HSE gives Co4Si in I4/m (-1% uniaxial strain along [001]) a mean atomic volume of 11.4 Å^3/atom.

HISS predicts that Sc4BiSb3Te4 in I4mm, no. 107 (on the lattice of Sc4BiSb3Se4) has a density of states within about 0.4 eV of the Fermi energy of 0.310 states/eV per atom.